Computed values

| Compound | Space group | System | Method | Remark | Result | measured |
|---|---|---|---|---|---|---|
| diamond cubic Si | Fd-3m | Au on Si's site next to interstitial Cr, charge 0, spin 3/2, about C3v symmetry, nucleus: Cr with 9 Si at 2.51 to 2.75 Å and 1 Au at 2.61 Å, part of the defect and with the most spin | HSE06 | may be spin-contaminated; sensitive to the k-mesh | net spin on the atom (in its Voronoi cell) 3.735 electrons; net s spin on the atom (in its PAW sphere) 0.042 electrons; net p spin on the atom (in its PAW sphere) 0.037 electrons; net d spin on the atom (in its PAW sphere) 3.490 electrons | - |
| (101) surface of α-cristobalite SiO2 with 4.9 chlorine atoms per square nanometer | - | etch step (*O)3SiCl + HF(g) + NH3(g) → (*O)2SiClF + *OH + NH3(g) (HF breaking the Si-O back bond, with NH3 as the proton's relay), 1.63 nm² surface cell | RPBE//r2SCAN+rVV10 | not checked against measurements | co-adsorption energy of both molecules before reaction (negative if bound) -0.27 eV; reaction energy (from the separated reactants to the separated products) 0.56 eV; reaction energy (from the separated reactants to the separated products, at the best site found) 0.07 eV; reaction energy (from the separated reactants to the adsorbed products, before desorption) 0.47 eV | - |
| a-HfO2 (6.7 OH/nm²) | - | surface Hf atom (bonded to 6 O; 1.7 Å below the adsorbate-free surface's top heavy atom) beside the adsorbed product of the step O-H* + O-Hf(NEtMe)3* → (O)2Hf(NEtMe)2* + HNEtMe (earlier: Hf(NEtMe)4 binds at O-H and loses NEtMe as HNEtMe), areal coverage of 0.84 per square nanometer | r2SCAN on r2SCAN+rVV10 geometries | one small patch, and a learned potential made the glass; the product may have lower forms | Bader charge of Hf (ground state) 2.61 e; Bader charge of Hf (with the core hole, counting its charge) 2.76 e | - |
| B diffusion along the coincidence interface of Rh(111) with bcc Ta(110) | - | 6:5 surface cells in registry, relative rotation 19.5°, tantalum strained by -0.4% and -2.4% | RPBE | the same calculation in r2SCAN missed its lab check; an idealized interface | activation energy including any defect formation (along [-101]) 1.56 eV; activation energy including any defect formation (along [1-21]) 1.63 eV; activation energy in the easiest direction minus the bulk's -0.49 eV; activation energy in the easiest direction minus the bulk's, plus the segregation energy -0.74 eV | - |
| pristine ruthenium (0001) substrate | - | C atom (bonded to O and Cr; one of 3 alike) of intact adsorbed Cr(CO)6, areal coverage of 0.99 per square nanometer | r2SCAN on r2SCAN+rVV10 geometries | at best metastable, as a reacted form is lower | Bader charge of C (ground state) 0.98 e; Bader charge of C (with the core hole, counting its charge) 0.35 e; adsorbate's gain of Bader electrons with the core hole (which overstates the charge transfer) 0.92 | - |
| amorphous indium gallium zinc oxide with an atomic ratio of In:Ga:Zn = 3:1:1 | - | metal with a share of the trapped electrons at interstitial H (charge -1; with two electrons trapped on metals) | LAK ΔSCF on r2SCAN geometries | not checked against measurements; a learned potential made the glass; most sites may ionize in a larger cell; some sites aren't minima in HSE06; some sites include a lasting rearrangement of the glass; most sites are probably less stable than at charge +1 | scatter (1σ) of the core-level Zn 2p binding-energy shift (over 8 sites where that is Zn) 0.22 eV | - |
| hydroxylated α-Al2O3(0001), with 15.3 bridging OH per nm² | - | reaction O-AlMe(OiPr)* + O → O-AlMe(OCMe2)* + OH (hydrogen abstraction by a radical; following O-H* + AlMe2(OiPr) → O-AlMe(OiPr)* + CH4; the grafted Al is bonded to one O and one OH of the surface), 1.37 nm² cell | r2SCAN+rVV10 | other bonds change too | zero-point correction to the reaction energy (from the separated reactants to the separated products) -0.14 eV | - |
| ordered Ga0.75Al0.25P | P-43m, #215 | Ga-site Re (Re_Ga), ordered phase of the alloy | HSE06 | - | zero phonon line (electron capture at charge +1) 1.70 eV; relaxation energy (electron capture at charge +1) 0.10 eV; emission peak if radiative (electron capture at charge +1) 1.60 eV; emission width at 300 K (electron capture at charge +1) 0.17 eV | - |
| wurtzite-structure AlN containing 8.33 at.% magnesium and 8.33 at.% zirconium relative to total cations | - | (0001)-oriented film at -1% epitaxial strain, biaxial, one Al40Mg4Zr4N48 special quasirandom structure, uniform switching through the hexagonal layered (h-BN-type) phase | r2SCAN | the same calculation in r2SCAN+rVV10 missed its lab check; real films switch at far lower fields | intrinsic coercive field from the path's steepest slope (forward) 33.4 MV/cm; intrinsic coercive field from the path's steepest slope (backward) 32.9 MV/cm | - |
| wurtzite Al0.67Sc0.33N(0001) capacitor with short-circuited Pt(111) electrodes | - | 8 cation planes thick, ordered alloy with zigzag chains of the rarer cation, fcc Pt strained to fit the film, single domain, with 1/3 O added for each outermost cation at its top interface | TASK on r2SCAN+rVV10 geometries | not checked against measurements; an interface reacted; such voltages were far off in lab checks, mostly with the wrong sign | built-in voltage (top electron barrier minus bottom, at zero displacement field) -0.82 V | - |
| oxygen-vacancy–fluorine complex near the interface of an amorphous ZrO2 film on amorphous Al2O3 | - | at a depth of 0.1 Å in amorphous Al2O3 from interface 1 | HISS | one site in one model; the glass itself may hold the carrier; the same calculation in HSE06 missed its lab check | transition level above valence band of amorphous ZrO2 (+1/0) 5.25 eV | - |
| amorphous gallium-zinc oxide (1:5 Ga:Zn) | - | O atom (neighbours Ga at 1.80 Å (which has 3 O), Ga at 1.86 Å (4 O), Zn at 1.99 Å (4 O); 2.76 Å from the defect) at an O vacancy (charge +2; the missing O was bonded to 2 Ga and 1 Zn; nearest metals Ga at 2.1 Å, Zn at 2.6 Å, Zn at 3.0 Å, Ga at 3.3 Å and Zn at 3.4 Å) | HSE06 on r2SCAN geometries | such values missed their lab check; a learned potential made the glass | quadrupole coupling C_Q of ¹⁷O 5.52 MHz; field-gradient asymmetry η 0.53 | - |
| 4H-SiC | P63mc | In on Si's site, 4H polytype, hexagonal (h) Si site, charge -1 | r2SCAN + T-matrix | not checked against measurements; the defect's scattering is probably a little low; a charged defect's resonance can depend on the cell's size | lowest resonant phonon-scattering frequency (sharp or broad, from the scattering phase shifts) 4.5 THz | - |
| wurtzite AlN | P63mc | S on N's site, charge 0, spin 1/2, about Cs symmetry, nucleus: Al with 4 N at 1.86 to 1.90 Å, 4.99 Å from the atom with the most spin, mean of 2 alike | PBEsol on HSE06 geometries | the isotropic part lacks core polarization | isotropic ²⁷Al hyperfine coupling a 46.1 MHz; axial ²⁷Al hyperfine coupling b (A∥ = a + 2b) 1.11 MHz | - |
| gaseous Zn(Me-amd) | - | name: (N,N'-dimethylacetamidinato)zinc | G0W0@ωB97X-D3(BJ)//ωB97X-D3(BJ) | not checked against measurements | binding energy of occupied level 25 (counted from the highest, with levels of like energy grouped) 28.9 eV | - |
| amorphous indium-gallium oxide (2:1 In:Ga) | - | O atom (bonded to 3 In and 1 Ga; 3.71 Å from the defect) at an O vacancy holding one H (charge -1; as H on metal; the missing O was bonded to 2 In and 1 Ga; nearest metals In at 1.6 Å, Ga at 1.8 Å, In at 2.2 Å, In at 3.5 Å and In at 3.5 Å) | HSE06 on r2SCAN geometries | such values missed their lab check; a learned potential made the glass; it may ionize in a larger cell; metals trap two of the electrons, and in HSE06 such forms are almost never as stable as charge +1 | quadrupole coupling C_Q of ¹⁷O 1.92 MHz | - |
| bare hexagonal La2O3(0001) | - | band of the rock of CH3 bonded to Si (mixed with the antisymmetric Si-C stretch of CH3 bonded to Si; the lower in wavenumber of 2 such; 2 modes per cell) at the reacting site after the step SiMe3(NMe2) → SiMe3* + NMe2*, 1.2 nm² cell | r2SCAN+rVV10 | not checked against measurements; the product may have lower forms | infrared intensity (per cell, field normal to the surface) 0.6 km/mol | - |
| reaction of adsorbed Ni(tmeda)Cl2 with adsorbed AlCl3 to give adsorbed Ni(tmeda)Cl and adsorbed AlCl4 on Al-terminated NiAl(100) | - | tmeda: tetramethylethylenediamine | r2SCAN+rVV10//rev-vdW-DF2 | the same calculation in rev-vdW-DF2 missed its lab check | activation barrier from the separately adsorbed reactants 0.28 eV | - |
| V_In near the In0.5Ga0.5As/InP(001) interface, with the In0.5Ga0.5As pseudomorphic | - | 0.8 Å into the InP from interface 1, at a site bonded to 2 As + 2 P, Fermi level at the VBM of In0.5Ga0.5As, against tetragonal In | HSE06 | one site in one model; the defect moves or rebonds away from this site; a hybrid's energy for a metal is a doubtful reference; not checked against measurements | formation energy (charge +3) 3.04 eV; formation energy (charge +2) 3.25 eV; formation energy (charge 0) 3.70 eV | - |
| AsGa | F-43m, #216 | interstitial Ni atom at the Ga-type core of the Frank partial of vacancy character, (111) stacking fault bounded by a 1/3⟨111⟩ partial running along ⟨110⟩, minimum-energy core found, linear defect density 1 per 16.0 Å | r2SCAN | this method missed its lab check in Si; includes the potential of a charged line, which depends on the cell | binding energy to the dislocation (positive if they attract, Fermi level at mid-gap, charge +1 at the core and 0 in the bulk) 0.80 eV; binding energy to the dislocation (positive if they attract, charge +1) 1.11 eV | - |
| intermediate of the gas-phase protolysis Ru(CH3)Cp(CO)2 + CH3CH2OH → Ru(CH3CH2O)Cp(CO)2 + CH4 | - | singlet, in which the incoming O or N is bound to a CO's carbon, off the path | ωB97M-V//ωB97X-D3(BJ) | not checked against measurements | enthalpy at 298 K relative to the separated reactants 43.4 kJ/mol | - |
| hydroxylated wz-ZnO(0001) with 5.6 bridging OH per nm² | - | reaction O-Ga(NMe2)2* + H2O → O-Ga(NMe2)(OH)* + HNMe2 (co-reactant's ligand exchange; following O-H* + Ga(NMe2)3 → O-Ga(NMe2)2* + HNMe2; the grafted Ga is bonded to one O and one OH of the surface), 1.08 nm² surface cell | transition-state theory on HSE06-D3(BJ)//r2SCAN+rVV10 | r2SCAN+rVV10 missed its lab check on barriers; a higher saddle may lie on the way; a lower path may exist; the barrier may be largely the molecule's release from another site; the polar slab has an unscreened field | log10 of the rate of crossing the barrier in s⁻¹ (from the gas at 1 Torr, per free site, 300 °C) 1.7; log10 of the rate of crossing the barrier in s⁻¹ (from the gas at 1 Torr, per free site, 400 °C) 1.8; log10 of the rate constant of crossing the barrier in s⁻¹ (from the adsorbed state, 100 °C) -3.3; log10 of the rate constant of crossing the barrier in s⁻¹ (from the adsorbed state, 200 °C) 0.2; log10 of the rate constant of crossing the barrier in s⁻¹ (from the adsorbed state, 300 °C) 2.5; log10 of the rate constant of crossing the barrier in s⁻¹ (from the adsorbed state, 400 °C) 4.2 | - |
| Pd2Si | P-62m, #189 | Fe2P prototype | RPBE | - | lattice constant a 6.570 Å; lattice constant c 3.543 Å | a = 6.49, c = 3.43 Å (C22) |
| (111) surface of germanium with every outermost atom terminated by a single hydrogen atom | - | etch step (*Ge)SiF3 + HCl(g) → *GeH + SiClF3(g) (HCl breaking the last Si-Ge back bond), 1.25 nm² surface cell | HSE06-D3(BJ)//r2SCAN+rVV10 | r2SCAN+rVV10 missed its lab check on barriers | activation barrier (from the adsorbed state) 1.64 eV; transition-state energy (relative to the separated reactants) 1.41 eV; reverse barrier (from the adsorbed products) 2.07 eV; overall barrier (largest rise from any state to a later one, desorption included) 1.64 eV | - |
| amorphous indium gallium zinc oxide with an atomic ratio of In:Ga:Zn = 4:1:1 | - | O atom (bonded to 3 In and 1 Ga; 2.53 Å from the defect) at an O vacancy (charge +2; the missing O was bonded to 2 In, 1 Ga and 1 Zn; nearest metals Zn at 2.2 Å, Ga at 2.3 Å, In at 2.5 Å, In at 2.5 Å and Ga at 3.2 Å) | r2SCAN | not checked against measurements; a learned potential made the glass; includes a lasting rearrangement of the glass; without the cell's charged background, about 0.2 eV higher per unit of positive charge; with the core hole its sign may differ | initial-state O 1s binding-energy shift (relative to its element's mean in the defect-free film) 0.35 eV; initial-state O 1s binding-energy shift (relative to the same atom without the defect) 0.09 eV | - |
| reaction MoCpN* + H* → MoN* + CpH* on Mo/N-terminated β-Mo2N(001) | - | - | harmonic transition-state theory on optB88-vdW//rev-vdW-DF2 | the same calculation in rev-vdW-DF2 missed its lab check on barriers; only an estimate, as no saddle converged | log10 of the forward rate constant in s⁻¹ (200 °C, per site at unit coverages) -15.8; log10 of the forward rate constant in s⁻¹ (300 °C, per site at unit coverages) -11.0; log10 of the forward rate constant in s⁻¹ (400 °C, per site at unit coverages) -7.5; log10 of the backward rate constant in s⁻¹ (300 °C, per site at unit coverages) -4.4 | - |
| oxygen interstitial close to the amorphous Al2O3/amorphous SiO2 interface | - | 2.0 Å into amorphous Al2O3 from interface 1, bonded to 3 Al at charge +2 and to 4 Al at charge -2, E_F at the VBM of amorphous Al2O3, O2 molecule reference | r2SCAN | one site in one model; includes a wider rearrangement of the stack; not converged with the cell's size; not checked against measurements | formation energy (charge -1) 1.32 eV | - |
| reaction SiHCl3* → SiHCl2* + Cl* on Ni/Si-terminated NiSi(111) precovered with 6.9 Cl per nm² | - | surface cell area 1.16 nm² | RPBE//rev-vdW-DF2 | not checked against measurements; the layer rearranges into a higher form than its reference, and a lower one may exist | reaction energy (each species adsorbed separately) 1.34 eV | - |
| amorphous indium-gallium oxide (1:2 In:Ga) | - | Ga atom (bonded to 4 O; to 5 O without the defect; 2.16 Å from the defect) at an O vacancy (charge +2; the missing O was bonded to 3 Ga; nearest metals Ga at 1.9 Å, Ga at 2.2 Å, Ga at 2.6 Å, In at 2.8 Å and Ga at 3.1 Å) | LAK on r2SCAN geometries | such values missed their lab check; a learned potential made the glass; includes a lasting rearrangement of the glass; the sign means little, as η is near 1 | quadrupole coupling C_Q of ⁷¹Ga -22.1 MHz | - |
| SiI3CH2CHCH2 on Co/Si-terminated CoSi2(110) | - | - | rev-vdW-DF2 | this method missed its lab check on binding energies | harmonic free energy of adsorption at 10 Pa (200 °C) -0.10 eV; harmonic free energy of adsorption at 10 Pa (300 °C) 0.24 eV; harmonic free energy of adsorption at 10 Pa (400 °C) 0.57 eV | - |
| the reaction cyclo[CH(SiCl2)CHCHCHCH]* → (Cp)* + SiCl2* on Si/Ti-terminated C54-TiSi2(131) (axes a < b < c) | - | - | rev-vdW-DF2 | not checked against measurements | reaction energy (each species adsorbed separately) -1.27 eV | - |
| gaseous SnH3(SH) | - | name: trihydrido(sulfanyl)tin | binary-encounter-Bethe (BEB) theory on G0W0 levels//ωB97X-D3(BJ) | not checked against measurements | electron-impact ionization rate coefficient (Maxwellian electrons, kT = 2 eV) 3.4e-16 m³/s; electron-impact ionization rate coefficient (Maxwellian electrons, kT = 3 eV) 2.8e-15 m³/s; electron-impact ionization rate coefficient (Maxwellian electrons, kT = 5 eV) 1.7e-14 m³/s; electron-impact ionization rate coefficient (Maxwellian electrons, kT = 10 eV) 8.1e-14 m³/s | - |